Calculated properties

Within r2SCAN+rVV10, the CdMg2Ag2Te4 (1 0 0) surface (No. 12) (remark: perhaps lowered by a distortion) is found to have a surface energy γ of 0.41 J/m^2.
the AuAgTl2Ge2Te6 (1 0 0) surface (No. 15) was studied in r²SCAN, where its surface energy γ equals 0.14 J/m^2.
Within r²SCAN, the W2InKO8 (10-12) surface (No. 164) is found to have a surface energy γ of 0.35 J/m^2.
Within r²SCAN, the PdBa4Sb2 (0 0 1) surface (No. 122) is found to have a surface energy γ of 0.51 J/m^2.
the Sc4HO3 (2 1 0) surface (No. 221) was studied in r²SCAN, where its surface energy γ equals 1.34 J/m^2.
Within r²SCAN, the NiYC2 (1 1 1) surface (No. 38) (NSP calculation) is found to have a surface energy γ of 1.50 J/m^2.
Within r²SCAN, the LaB3O6 (41-50) surface (No. 173) is found to have a surface energy γ of 0.61 J/m^2.
the PbGe4Te5 (10-17) surface (No. 160) was studied in r2SCAN+rVV10, where its surface energy γ equals 0.41 J/m^2.
Within r²SCAN, the CaSr3Ba6Ge4N12 (1 0 -1) surface (No. 1) is found to have a surface energy γ of 0.74 J/m^2.
The (1-21) surface of Rb3As4OBr2Cl4F7 (P1) was studied in r²SCAN, where its surface energy γ equals 0.09 J/m^2.
Within r²SCAN, the MoSi2 (0 0 1) surface (No. 66) is found to have a surface energy γ of 2.20 J/m^2.
the AgTlGeTe3 (2 1 0) surface (No. 124) was studied in r²SCAN, where its surface energy γ equals 0.17 J/m^2.